Computed values

| Compound | Space group | Functional | Maximum spin magnetic moment on a single atom [μB] |
|---|---|---|---|
| HgMnO4Pb2 | #123 | vdW-DF-C09 | 2.498 |